RhLu3O6 [R-3, rhombohedral]
functional: DFT-r2SCAN
ΔH_f: -3.12 eV/atom

AlTa2B6 [P6/mmm, hexagonal]
functional: DFT-PBE
ΔH_f: -0.45 eV/atom

RuInGa2 [Pmn21]
functional: DFT-r2SCAN
ΔH_f: -0.33 eV/atom

IrRuNa2O6 [R3, rhombohedral]
functional: r²SCAN+rVV10
ΔH_f: -1.31 eV/atom

Sn7Au3Rh4Hf6 [R3, rhombohedral]
functional: DFT-r2SCAN
ΔH_f: -0.61 eV/atom

Mn2AgO4 [C2/c, monoclinic]
functional: DFT-r2SCAN
ΔH_f: -1.60 eV/atom

IrNb3 [Pm-3n, cubic]
functional: DFT-PBE
ΔH_f: -0.43 eV/atom

Co20Mn3B6 [Fm-3m, cubic]
functional: DFT-r2SCAN
ΔH_f: -0.13 eV/atom